First-principles data

Crystal & Symmetry & Method & Effective isotropic Young modulus Y [GPa] & Stiffness matrix element C12 [GPa] & Stiffness matrix element C13 [GPa] & Stiffness matrix element C44 [GPa] & Stiffness matrix element C66 [GPa] \\
\hline
rock-salt CaSe & Fm-3m & DFT-r2SCAN & 88.2 & 20.1 & 20.1 & 29.9 & 29.9 \\